Computed values

Crystal	Symmetry	Method	Absorption of a small sphere in water (400 to 700 nm) [μm²/μm³]	Absorption of a small sphere in water (700 to 1350 nm) [μm²/μm³]
Ti<sub>2</sub>Pd<sub>3</sub>Au<sub>6</sub>	C2/m	r2SCAN	8.7	4.4